Nb₂PdSe₂S₄ (space group C2/m) was studied in rVV10, where its volume equals 21 Å³/atom.